Calculated properties

one Mo atom on free-standing pristine monolayer 1H-WSe2, at 2% biaxial tension by r2SCAN+rVV10 (remark: not checked against measurements; the top is a crossing of two electronic states; assumes that the spin changes freely) -> penetration barrier through the sheet from the most stable site 2.19 eV
Ir adatom on free-standing single-layer 1H-MoS₂ with a 21.8° tilt boundary of 5- and 7-fold rings containing S-S bonds by RPBE on r2SCAN+rVV10 geometries (remark: not checked against measurements; the path didn't fully converge; assumes that the spin changes freely; leaving the opening costs more) -> penetration barrier through the sheet from the most stable site 1.83 eV
single Sc atom on freestanding 1T-ZrS₂ monolayer with one S vacancy in the top S layer by RPBE on r2SCAN+rVV10 geometries (remark: not checked against measurements; may not be converged) -> penetration barrier through the sheet from the most stable site 1.96 eV
single Ga atom on freestanding 1T-PtS₂ monolayer with one S vacancy in the top S layer by HSE06+rVV10 on r2SCAN+rVV10 geometries (remark: not checked against measurements; a lower state that displaces an atom of the sheet isn't counted) -> penetration barrier through the sheet from the most stable site 1.85 eV
one Ru atom on free-standing pristine monolayer 1H-WSe₂, at 2% biaxial tension by rev-vdW-DF2 on r2SCAN+rVV10 geometries (remark: not checked against measurements) -> penetration barrier through the sheet from the most stable site 0.93 eV
one Cd atom on free-standing graphene with a divacancy by r2SCAN+rVV10 (remark: not checked against measurements) -> penetration barrier through the sheet from the most stable site 2.04 eV
single Zn atom on suspended single-layer GaS with one V_S in the top face by r2SCAN+rVV10 (remark: not checked against measurements; a lower state that displaces an atom of the sheet isn't counted) -> penetration barrier through the sheet from the most stable site 1.98 eV
one Ir atom on free-standing pristine monolayer GaS by rev-vdW-DF2 on r2SCAN+rVV10 geometries (remark: not checked against measurements) -> penetration barrier through the sheet from the most stable site 2.53 eV